[BEEF-vdW] Ti2VMoS8 (Pmm2) (remark: doubtful: it includes the strain energy of another functional's geometry): heat of formation = -1.02 eV/atom
[PET-OMat-S (machine-learned potential)] hexagonal BaNbB4 (P6/mmm, No. 191): incompressibility = 156 GPa